Relaxed structures from a DFT study of Bi on Si's site at the perfect screw dislocation in Si (Fd-3m)

They can include metastable forms and reference structures, such as a clean host or a free molecule. Learned potentials proposed many of the starting structures, and made any amorphous part.

The defect in the dipole's cell (BiSi575, charge +1), relaxed in r2SCAN:
576
Lattice="20.3435 -18.8596 1.9249 19.8426 18.8596 -1.9245 0 0 15.3992" pbc="T T T"
Si 28.891 9.822 -0.962
Si 13.285 8.963 -0.686
Si 26.655 9.086 -0.74
Si 13.278 6.608 -0.622
Si 24.411 13.012 -0.576
Si 17.76 5.879 -0.459
Si 24.428 5.961 -0.546
Si 19.977 6.688 -0.45
Si 19.971 9.044 -0.492
Si 15.503 9.772 -0.55
Si 22.192 9.85 -0.536
Si 15.504 12.13 -0.518
Si 22.187 12.208 -0.484
Si 17.721 12.935 -0.444
Si 17.786 3.525 -0.319
Si 17.702 15.289 -0.314
Si 19.912 16.107 -0.293
Si 15.731 0.365 -0.026
Si 39.066 0.387 0.005
Si 19.852 18.458 -0.048
Si 13.567 -0.453 0.051
Si 5.596 0.44 0.08
Si 28.81 0.562 0.191
Si 24.645 -3.51 0.4
Si 13.503 -2.811 0.361
Si 5.485 2.784 0.359
Si 34.532 3.475 0.381
Si 32.313 2.656 0.494
Si 11.318 -3.7 0.643
Si 26.863 -2.7 0.557
Si 7.717 3.505 0.61
Si 11.307 -6.019 0.716
Si 7.71 5.879 0.707
Si 29.153 -6.693 0.838
Si 30.02 6.682 0.836
Si 30.023 9.039 0.914
Si 9.055 -6.68 1.04
Si 9.928 9.008 0.976
Si 9.926 6.645 1.055
Si 31.362 -5.91 1.186
Si 27.759 3.705 1.214
Si 27.765 6.022 1.157
Si 12.162 9.756 1.195
Si 25.545 9.854 1.236
Si 31.357 -3.534 1.274
Si 14.408 5.844 1.349
Si 25.544 12.218 1.299
Si 6.763 -2.664 1.377
Si 12.202 2.676 1.352
Si 16.629 6.647 1.441
Si 23.318 6.716 1.403
Si 16.624 9.003 1.391
Si 23.316 9.073 1.373
Si 18.844 9.809 1.432
Si 14.381 12.911 1.394
Si 4.544 -3.485 1.498
Si 33.587 -2.805 1.528
Si 25.55 2.874 1.494
Si 14.422 3.486 1.495
Si 21.1 5.911 1.482
Si 18.838 12.164 1.475
Si 21.055 12.971 1.464
Si 10.284 -0.55 1.603
Si 25.398 0.535 1.647
Si 18.909 2.738 1.64
Si 21.119 3.554 1.613
Si 21.028 15.324 1.603
Si 33.487 -0.46 1.794
Si 23.298 -0.387 1.908
Si 2.198 0.416 1.905
Si 12.402 0.353 1.885
Si 18.982 0.388 1.906
Si 35.708 0.361 1.901
Si 16.777 -0.431 1.957
Si 6.675 -0.34 2.027
Si 19.159 -16.121 2.176
Si 21.369 -15.306 2.2
Si 21.278 -3.54 2.216
Si 16.831 -2.783 2.189
Si 21.347 -12.952 2.332
Si 19.087 -6.7 2.34
Si 14.618 -3.588 2.291
Si 23.495 -2.73 2.259
Si 35.657 2.704 2.258
Si 4.361 3.572 2.285
Si 16.885 -12.218 2.369
Si 23.566 -12.152 2.409
Si 16.876 -9.859 2.421
Si 23.564 -9.795 2.443
Si 19.098 -9.057 2.381
Si 14.632 -5.942 2.419
Si 21.307 -5.896 2.353
Si 14.661 -13.02 2.456
Si 25.791 -6.637 2.521
Si 10.153 -2.773 2.511
Si 31.181 3.514 2.541
Si 12.416 -9.085 2.618
Si 25.785 -8.992 2.583
Si 12.417 -6.738 2.628
Si 28.059 -3.536 2.588
Si 29.066 0.654 2.647
Si 28.039 -5.9 2.705
Si 8.812 2.866 2.657
Si 31.165 5.873 2.687
Si 8.709 0.56 2.932
Si 28.893 9.832 2.895
Si 7.934 -5.865 3.033
Si 11.059 5.844 3.047
Si 32.511 -6.753 3.11
Si 28.929 2.923 3.059
Si 26.661 6.719 3.149
Si 26.662 9.078 3.14
Si 7.945 -3.497 3.153
Si 30.259 -2.785 3.225
Si 11.06 3.479 3.186
Si 13.283 6.632 3.234
Si 13.278 8.994 3.17
Si 24.436 5.942 3.328
Si 15.503 9.78 3.301
Si 22.188 9.844 3.311
Si 15.498 12.136 3.331
Si 24.408 13.001 3.262
Si 34.715 -3.592 3.447
Si 17.753 5.871 3.389
Si 19.972 6.681 3.397
Si 19.968 9.037 3.355
Si 22.185 12.201 3.362
Si 17.716 12.942 3.407
Si 3.394 -2.717 3.48
Si 15.561 2.698 3.476
Si 17.775 3.515 3.527
Si 24.442 3.586 3.454
Si 17.694 15.298 3.539
Si 36.927 -2.785 3.55
Si 22.233 2.777 3.562
Si 19.905 16.11 3.562
Bi 26.813 -0.332 3.737
Si 3.242 -0.378 3.819
Si 36.877 -0.432 3.779
Si 15.601 0.356 3.832
Si 22.282 0.429 3.833
Si 39.084 0.385 3.831
Si 19.833 18.459 3.827
Si 13.377 -0.46 3.932
Si 20.095 -0.402 3.86
Si 5.407 0.435 3.898
Si 32.542 0.357 3.851
Si 22.494 -16.094 4.099
Si 18.032 -15.346 4.134
Si 17.95 -3.569 4.129
Si 20.161 -2.753 4.11
Si 30.433 -0.562 4.113
Si 13.489 -2.804 4.209
Si 5.472 2.793 4.21
Si 34.524 3.49 4.245
Si 18.005 -12.99 4.274
Si 24.687 -12.934 4.337
Si 20.225 -12.185 4.267
Si 20.215 -9.83 4.309
Si 15.756 -6.723 4.332
Si 22.422 -6.678 4.305
Si 17.974 -5.923 4.259
Si 24.599 -3.532 4.265
Si 13.551 -12.229 4.428
Si 15.762 -9.078 4.363
Si 22.437 -9.033 4.354
Si 24.646 -5.89 4.408
Si 26.869 -2.929 4.448
Si 32.302 2.682 4.379
Si 26.91 -12.156 4.51
Si 13.543 -9.879 4.497
Si 26.911 -9.802 4.525
Si 11.257 -3.526 4.458
Si 7.657 3.682 4.497
Si 11.266 -5.9 4.553
Si 7.67 6 4.573
Si 29.154 -6.701 4.706
Si 30.021 6.655 4.681
Si 29.143 -9.058 4.774
Si 9.932 9.016 4.83
Si 30.018 9.019 4.76
Si 9.05 -6.665 4.899
Si 9.923 6.659 4.9
Si 31.404 -6.03 5.023
Si 27.803 5.884 5.024
Si 31.421 -3.71 5.094
Si 27.814 3.503 5.127
Si 12.16 9.771 5.073
Si 25.53 9.876 5.083
Si 6.772 -2.696 5.197
Si 12.213 2.646 5.23
Si 14.408 5.831 5.196
Si 16.625 9.001 5.239
Si 23.31 9.075 5.221
Si 25.53 12.229 5.151
Si 4.55 -3.502 5.336
Si 14.431 3.469 5.348
Si 21.092 5.913 5.332
Si 16.629 6.642 5.291
Si 23.308 6.719 5.255
Si 18.847 9.808 5.28
Si 18.842 12.165 5.321
Si 14.385 12.912 5.254
Si 21.061 12.975 5.31
Si 33.604 -2.812 5.378
Si 25.564 2.83 5.401
Si 21.039 15.331 5.448
Si 8.69 0.53 5.452
Si 18.9 2.739 5.486
Si 21.109 3.558 5.466
Si 33.682 -0.455 5.694
Si 6.571 -0.373 5.732
Si 18.962 0.387 5.733
Si 16.774 -0.435 5.759
Si 23.392 -0.385 5.791
Si 2.197 0.414 5.803
Si 35.842 0.363 5.768
Si 12.299 0.322 5.878
Si 25.552 0.522 5.885
Si 19.165 -16.125 6.021
Si 21.377 -15.316 6.046
Si 16.823 -2.785 6.029
Si 14.613 -3.595 6.136
Si 21.278 -3.536 6.072
Si 23.495 -2.727 6.138
Si 35.678 2.703 6.101
Si 4.357 3.57 6.141
Si 21.351 -12.961 6.18
Si 16.885 -12.212 6.223
Si 19.098 -9.053 6.235
Si 19.088 -6.697 6.195
Si 21.308 -5.893 6.208
Si 14.663 -13.013 6.32
Si 23.571 -12.162 6.26
Si 16.877 -9.854 6.275
Si 23.561 -9.808 6.294
Si 14.631 -5.949 6.26
Si 12.408 -9.088 6.441
Si 25.79 -9.033 6.43
Si 12.407 -6.731 6.43
Si 25.781 -6.674 6.374
Si 8.821 2.751 6.363
Si 31.127 3.483 6.425
Si 28.036 -3.574 6.489
Si 10.163 -2.883 6.504
Si 31.136 5.853 6.547
Si 28.018 -5.928 6.579
Si 30.359 -0.58 6.651
Si 28.89 9.818 6.739
Si 10.265 -0.579 6.781
Si 7.917 -5.861 6.891
Si 30.275 -2.891 6.937
Si 11.042 5.841 6.891
Si 32.507 -6.734 7.01
Si 7.915 -3.496 7.032
Si 11.028 3.474 7.008
Si 26.651 6.729 6.952
Si 13.285 8.962 7.014
Si 26.656 9.078 6.96
Si 28.92 2.759 7.072
Si 13.278 6.607 7.077
Si 15.503 9.772 7.15
Si 24.411 13.012 7.122
Si 17.76 5.878 7.241
Si 24.429 5.954 7.175
Si 19.971 9.044 7.207
Si 22.191 9.851 7.163
Si 15.505 12.13 7.182
Si 22.187 12.208 7.214
Si 34.713 -3.595 7.304
Si 3.414 -2.719 7.322
Si 15.577 2.706 7.335
Si 24.43 3.604 7.317
Si 19.977 6.688 7.251
Si 17.722 12.935 7.256
Si 36.922 -2.783 7.411
Si 22.226 2.773 7.407
Si 17.786 3.524 7.382
Si 17.702 15.289 7.386
Si 19.912 16.107 7.406
Si 32.397 0.323 7.554
Si 13.568 -0.454 7.749
Si 3.372 -0.376 7.677
Si 20.052 -0.405 7.699
Si 36.883 -0.433 7.681
Si 15.732 0.364 7.674
Si 22.247 0.42 7.667
Si 39.069 0.388 7.707
Si 19.854 18.458 7.653
Si 26.672 -0.381 7.778
Si 5.596 0.44 7.779
Si 22.488 -16.093 7.96
Si 18.044 -15.337 7.98
Si 17.936 -3.567 7.977
Si 20.147 -2.755 7.96
Si 28.791 0.538 7.984
Si 18.014 -12.984 8.121
Si 20.232 -12.181 8.113
Si 17.962 -5.923 8.11
Si 24.636 -3.517 8.116
Si 13.503 -2.812 8.06
Si 5.486 2.783 8.059
Si 34.529 3.472 8.082
Si 24.689 -12.935 8.198
Si 20.221 -9.826 8.158
Si 15.751 -9.082 8.214
Si 22.442 -9.025 8.203
Si 15.743 -6.725 8.184
Si 22.433 -6.669 8.156
Si 32.309 2.649 8.201
Si 13.526 -12.229 8.283
Si 13.523 -9.864 8.346
Si 24.656 -5.875 8.254
Si 11.318 -3.702 8.343
Si 26.856 -2.716 8.273
Si 7.718 3.504 8.31
Si 26.904 -12.138 8.41
Si 26.908 -9.79 8.406
Si 11.306 -6.02 8.416
Si 7.711 5.877 8.408
Si 30.015 6.674 8.538
Si 29.148 -9.06 8.633
Si 29.155 -6.702 8.567
Si 30.021 9.033 8.615
Si 9.054 -6.683 8.74
Si 9.93 9.003 8.683
Si 9.927 6.641 8.758
Si 31.365 -5.911 8.889
Si 27.748 3.691 8.935
Si 27.762 6.01 8.863
Si 12.163 9.755 8.896
Si 25.544 9.855 8.934
Si 31.364 -3.536 8.983
Si 14.408 5.844 9.049
Si 25.544 12.219 8.997
Si 6.763 -2.664 9.076
Si 12.202 2.675 9.051
Si 16.629 6.647 9.14
Si 23.314 6.725 9.109
Si 16.624 9.003 9.091
Si 23.313 9.079 9.073
Si 18.844 9.809 9.132
Si 14.382 12.911 9.095
Si 4.544 -3.485 9.197
Si 33.591 -2.804 9.23
Si 25.563 2.804 9.231
Si 14.421 3.486 9.194
Si 21.098 5.911 9.183
Si 18.838 12.164 9.175
Si 21.054 12.973 9.162
Si 10.283 -0.55 9.301
Si 18.908 2.738 9.342
Si 21.117 3.554 9.32
Si 21.028 15.325 9.302
Si 33.483 -0.459 9.499
Si 23.327 -0.384 9.63
Si 2.2 0.417 9.605
Si 12.402 0.352 9.583
Si 18.971 0.389 9.617
Si 25.488 0.446 9.58
Si 35.706 0.361 9.603
Si 16.769 -0.432 9.661
Si 6.676 -0.34 9.726
Si 19.16 -16.12 9.876
Si 21.37 -15.306 9.9
Si 21.272 -3.543 9.917
Si 16.828 -2.785 9.89
Si 21.348 -12.951 10.032
Si 19.085 -6.702 10.041
Si 14.617 -3.59 9.991
Si 23.482 -2.726 9.971
Si 35.66 2.705 9.957
Si 4.361 3.573 9.985
Si 16.882 -12.22 10.069
Si 23.566 -12.151 10.11
Si 16.874 -9.862 10.122
Si 23.565 -9.794 10.144
Si 19.096 -9.058 10.082
Si 14.63 -5.944 10.12
Si 21.304 -5.897 10.055
Si 14.658 -13.024 10.158
Si 25.79 -6.636 10.225
Si 10.153 -2.773 10.21
Si 31.157 3.486 10.244
Si 12.413 -9.089 10.318
Si 25.785 -8.991 10.285
Si 12.415 -6.741 10.328
Si 28.044 -3.506 10.308
Si 28.028 -5.875 10.415
Si 8.813 2.864 10.357
Si 31.153 5.852 10.386
Si 28.809 0.563 10.507
Si 8.71 0.559 10.632
Si 28.892 9.833 10.594
Si 7.934 -5.864 10.732
Si 11.061 5.84 10.748
Si 32.512 -6.754 10.813
Si 28.909 2.871 10.768
Si 26.658 6.727 10.846
Si 26.661 9.083 10.838
Si 7.945 -3.496 10.852
Si 30.255 -2.779 10.923
Si 11.061 3.476 10.886
Si 13.283 6.632 10.934
Si 13.279 8.994 10.87
Si 24.435 5.945 11.025
Si 15.504 9.78 11
Si 22.185 9.852 11.01
Si 15.499 12.136 11.031
Si 24.408 13.003 10.961
Si 34.716 -3.593 11.149
Si 17.752 5.872 11.088
Si 19.97 6.683 11.096
Si 19.967 9.039 11.055
Si 22.184 12.206 11.061
Si 17.716 12.942 11.107
Si 3.394 -2.717 11.18
Si 15.558 2.698 11.176
Si 17.772 3.516 11.227
Si 24.447 3.59 11.151
Si 17.694 15.298 11.24
Si 36.927 -2.784 11.25
Si 22.24 2.772 11.263
Si 19.905 16.109 11.262
Si 26.779 -0.342 11.421
Si 3.242 -0.377 11.519
Si 36.878 -0.431 11.478
Si 15.594 0.356 11.533
Si 22.284 0.421 11.539
Si 32.512 0.36 11.543
Si 39.084 0.386 11.53
Si 19.833 18.459 11.526
Si 13.372 -0.461 11.632
Si 20.095 -0.402 11.564
Si 5.407 0.436 11.598
Si 22.495 -16.093 11.799
Si 18.034 -15.343 11.834
Si 17.948 -3.57 11.83
Si 20.158 -2.754 11.811
Si 30.397 -0.554 11.812
Si 13.488 -2.804 11.909
Si 5.472 2.793 11.91
Si 34.525 3.491 11.943
Si 18.008 -12.987 11.973
Si 24.688 -12.933 12.037
Si 20.228 -12.18 11.966
Si 20.22 -9.823 12.009
Si 15.754 -6.726 12.032
Si 22.437 -6.661 12.004
Si 17.972 -5.924 11.959
Si 24.637 -3.491 11.953
Si 13.541 -12.239 12.128
Si 15.757 -9.082 12.062
Si 22.443 -9.02 12.054
Si 24.66 -5.854 12.103
Si 26.856 -2.668 12.079
Si 32.305 2.684 12.074
Si 26.911 -12.155 12.21
Si 13.539 -9.886 12.197
Si 26.912 -9.801 12.225
Si 11.257 -3.525 12.157
Si 7.657 3.682 12.196
Si 11.265 -5.899 12.252
Si 7.67 6 12.272
Si 29.15 -6.692 12.404
Si 30.021 6.661 12.377
Si 29.141 -9.051 12.473
Si 9.933 9.015 12.525
Si 30.02 9.023 12.458
Si 9.05 -6.664 12.598
Si 9.923 6.658 12.598
Si 31.402 -6.027 12.722
Si 27.803 5.903 12.72
Si 31.416 -3.708 12.793
Si 27.806 3.532 12.802
Si 12.159 9.772 12.772
Si 25.529 9.88 12.782
Si 6.772 -2.695 12.896
Si 12.212 2.646 12.93
Si 14.407 5.831 12.897
Si 23.304 6.73 12.944
Si 16.625 9.001 12.94
Si 23.308 9.083 12.918
Si 25.53 12.232 12.851
Si 4.551 -3.501 13.035
Si 14.43 3.469 13.049
Si 21.091 5.914 13.029
Si 16.628 6.642 12.992
Si 18.846 9.809 12.98
Si 18.842 12.166 13.021
Si 14.383 12.912 12.953
Si 21.061 12.976 13.011
Si 33.599 -2.812 13.077
Si 25.579 2.8 13.072
Si 21.039 15.331 13.149
Si 8.69 0.53 13.152
Si 18.899 2.74 13.184
Si 21.108 3.559 13.159
Si 25.692 0.453 13.346
Si 33.672 -0.452 13.379
Si 6.571 -0.372 13.431
Si 18.954 0.388 13.428
Si 16.768 -0.435 13.458
Si 23.465 -0.371 13.464
Si 2.197 0.415 13.503
Si 35.836 0.363 13.462
Si 12.298 0.322 13.58
Si 19.167 -16.124 13.72
Si 21.378 -15.314 13.745
Si 16.822 -2.784 13.729
Si 14.613 -3.594 13.836
Si 21.288 -3.53 13.769
Si 23.504 -2.713 13.82
Si 35.679 2.704 13.798
Si 4.357 3.571 13.84
Si 21.354 -12.958 13.88
Si 16.885 -12.21 13.922
Si 19.1 -9.05 13.934
Si 19.093 -6.694 13.894
Si 21.313 -5.887 13.905
Si 14.664 -13.011 14.017
Si 23.573 -12.157 13.959
Si 16.878 -9.853 13.974
Si 23.565 -9.801 13.992
Si 14.631 -5.948 13.96
Si 12.408 -9.086 14.139
Si 25.793 -9.022 14.127
Si 12.408 -6.729 14.129
Si 25.787 -6.659 14.065
Si 28.011 -3.506 14.123
Si 8.821 2.752 14.063
Si 31.138 3.496 14.115
Si 10.163 -2.882 14.204
Si 31.141 5.864 14.243
Si 28.011 -5.875 14.256
Si 30.385 -0.587 14.314
Si 10.264 -0.578 14.483
Si 7.917 -5.859 14.59
Si 30.259 -2.887 14.631
Si 11.042 5.841 14.589
Si 26.651 6.739 14.646
Si 32.506 -6.733 14.707
Si 7.915 -3.495 14.731
Si 28.924 2.792 14.736
Si 11.028 3.474 14.707
Si 34.711 -3.594 15.001
Si 3.414 -2.719 15.022
Si 15.577 2.706 15.035
Si 24.428 3.614 14.966
Si 36.92 -2.783 15.111
Si 22.228 2.776 15.099
Si 32.402 0.328 15.25
Si 22.262 0.419 15.322
Si 3.371 -0.376 15.377
Si 20.061 -0.403 15.38
Si 26.69 -0.375 15.373
Si 36.879 -0.433 15.375
Si 22.489 -16.092 15.659
Si 18.045 -15.337 15.679
Si 17.941 -3.565 15.676
Si 20.152 -2.752 15.654
Si 18.015 -12.983 15.82
Si 20.233 -12.179 15.812
Si 17.965 -5.92 15.807
Si 24.689 -12.933 15.896
Si 20.223 -9.823 15.856
Si 15.754 -9.079 15.913
Si 22.445 -9.022 15.901
Si 15.746 -6.722 15.883
Si 22.438 -6.665 15.853
Si 24.662 -5.869 15.949
Si 13.53 -12.223 15.98
Si 13.526 -9.86 16.044
Si 26.904 -12.135 16.108
Si 26.909 -9.785 16.101
Si 29.147 -9.053 16.32
